Computed values

Experimentally, TiC (Fm-3m) has a formation enthalpy of -184.1 kJ/mol (298.15 K, oxygen bomb calorimetry). We ran rSCAN on rock-salt TiC [Fm-3m] and found that its E_form is -1.03 eV per atom.
We ran SCAN on ScBi2RuO6 (scandium bismuth ruthenium oxide) [R3] (remark: doubtful: it includes the strain energy of another functional's geometry) and found that its E_form is -1.78 eV per atom.
When Hf6ZrC7 [R-3m] is calculated with rVV10 (remark: doubtful: it includes the strain energy of another functional's geometry), the E_form is -0.95 eV per atom.
When MnCoSb6 (manganese cobalt antimonide) [C2/m] is calculated with DFT-LDA (remark: doubtful: it includes the strain energy of another functional's geometry), the E_form is -0.02 eV per atom.
We ran GGA-PBEsol on MnFe2Ni3 intermetallic [P2/m] (remark: doubtful: it includes the strain energy of another functional's geometry) and found that its E_form is 0.02 eV per atom.
When TiHfSrBaO6 [P4/nmm] is calculated with GGA-PBE (remark: doubtful: it includes the strain energy of another functional's geometry), the E_form is -3.22 eV per atom.
When TaPtS4 (tantalum platinum sulfide) [P2/m] is calculated with PBE+D3(BJ), the E_form is -0.66 eV per atom.
We ran optB88-vdW on W2MoNbS8 (tungsten molybdenum niobium sulfide) [P3m1] (remark: doubtful: it includes the strain energy of another functional's geometry) and found that its E_form is -1.03 eV per atom.
As measured, MoO3 (orthorhombic, Pnma) has a formation enthalpy of -745 kJ/mol, or -1.93 eV/atom (298 K). When MoO3-II [P21/m] is calculated with DFT-LDA, the E_form is -2.08 eV per atom.
We ran GGA-PBEsol on InBSb2 [P3m1] and found that its E_form is 0.45 eV per atom.
When Ga4TeSeS2 [P3m1] is calculated with SevenNet-l3i5+D3(BJ) (machine-learned potential), the E_form is -0.53 eV per atom.
When HfZrS4 (hafnium zirconium sulfide) [P21/m] is calculated with GGA-PBEsol, the E_form is -1.59 eV per atom.
We ran GGA-PBEsol on Zr3SiO8 [P-4m2] and found that its E_form is -3.07 eV per atom.
We ran GGA-PBEsol on PdPtGeSi [Pmc21] and found that its E_form is -0.59 eV per atom.
We ran PBE+D3(BJ) on NbMo2ReS8 (niobium molybdenum rhenium sulfide) [Imm2] and found that its E_form is -1.01 eV per atom.
When TiNbSiGe [Pmm2] is calculated with GGA-PBEsol, the E_form is -0.47 eV per atom.